Computed values

crystal & space group & method & volume [Å³ per atom] \\
\hline
ordered BeSn0.5Si0.5P2 & I-4 & HSE06 & 18.1 \\